fluorinated monoclinic ZrO2(-111), with 18.0 F per nm², etch step *ZrF5 + *O + HF(g) + HF(g) → *ZrF5-F + *O-H + HF(g) (HF splitting its H-F bond over ZrF5 and O, with a second HF as the proton's relay), 1.33 nm² cell
functional: r2SCAN+rVV10
remark: not checked against measurements; other bonds change too; the product isn't quite the equation's; the surface is metastable, as it has a lower form
reaction energy (from the separated reactants to the separated products): -0.02 eV
reaction energy (from the separated reactants to the adsorbed products, before desorption): -0.57 eV
desorption energy of the gaseous product: 0.55 eV

amorphous Si₄₆N₃₂C₂₆H₂₈ (SiCN:H, [H] = 21 at.%), reaction Si-C + HF → Si-F + H-C of one molecule with one Si-C bond, at one 1.88 Å bond picked as typical, with the attacked Si bonded to 4 C, and the leaving C to 1 H and 3 Si at angles of 92°, 113° and 137° to the bond
functional: rev-vdW-DF2 on r2SCAN+rVV10 geometries
remark: the same calculation in r2SCAN+rVV10 missed its lab check on reaction energies; the glass is a bond-switching model; this glass's gap and easiest reactions may be those of defects
reaction energy (from the free gas and the empty glass, negative if favourable): 0.44 eV